DFT results

| Crystal | Symmetry | Theory | Result |
|---|---|---|---|
| PbGa₂Br₄ | Cmmm, #65 | r2SCAN+rVV10 | average Bader charge of Pb 1.19 e; average Bader charge of Ga 0.66 e; average Bader charge of Br -0.63 e |
| TlSnVF₆ | P1, #1 | r2SCAN+U | average Bader charge of Tl 0.91 e; average Bader charge of Sn 1.62 e; average Bader charge of V 2.09 e; average Bader charge of F -0.77 e |
| Sc₃Ag₈ | C2/m, #12 | r2SCAN | average Bader charge of Sc 1.58 e; average Bader charge of Ag -0.59 e |
| Ca₂RhAs₂ | C2/m, #12 | r2SCAN | average Bader charge of Ca 1.38 e; average Bader charge of Rh -0.56 e; average Bader charge of As -1.10 e |
| C2H6CdO6 | P21/c | r2SCAN+rVV10 | average Bader charge of Cd 1.43 e; average Bader charge of H 0.46 e; average Bader charge of C 1.69 e; average Bader charge of O -1.26 e |
| CaAgTaS4 | Cmcm | r2SCAN+rVV10 | average Bader charge of Ag 0.46 e; average Bader charge of Ca 1.55 e; average Bader charge of Ta 2.11 e; average Bader charge of S -1.03 e |
| La₃PoI₇ | P3m1, #156 | r2SCAN+rVV10 | average Bader charge of La 1.82 e; average Bader charge of Po -0.98 e; average Bader charge of I -0.64 e |
| ordered Mg₀.₅Zn₀.₅Mn₂S₄ | I4̄m2, #119 | r2SCAN | average Bader charge of Mg 1.67 e; average Bader charge of Zn 0.97 e; average Bader charge of Mn 1.36 e; average Bader charge of S -1.01 e |
| PrIrGe | Pnma, #62 | r2SCAN | average Bader charge of Pr 1.46 e; average Bader charge of Ir -1.29 e; average Bader charge of Ge -0.17 e |
| Bi₂SbTe₃ | P3̄m1, #164 | r2SCAN+rVV10 | average Bader charge of Bi 0.40 e; average Bader charge of Sb 0.59 e; average Bader charge of Te -0.47 e |
| Cs₂LiScCl₆ | R3̄m, #166 | r2SCAN+rVV10 | average Bader charge of Cs 0.88 e; average Bader charge of Li 0.91 e; average Bader charge of Sc 2.01 e; average Bader charge of Cl -0.78 e |
| Rb₈Zr₆GeBr₂₀ | Fm3̄m, #225 | r2SCAN+rVV10 | average Bader charge of Rb 0.85 e; average Bader charge of Zr 1.74 e; average Bader charge of Ge -2.29 e; average Bader charge of Br -0.75 e |